DFT results

We ran r²SCAN with hybrid band edges on amorphous Sc0.9Mg0.1O1.45 on InP (remark: a learned potential made the glass; this method failed its lab check) and found that its electron injection barrier is 2.649 eV and its hole injection barrier is 1.986 eV.